Within DFT-LDA, Zr3GeAs (space group Cmcm) is found to have a volume of 20 Å³ per atom.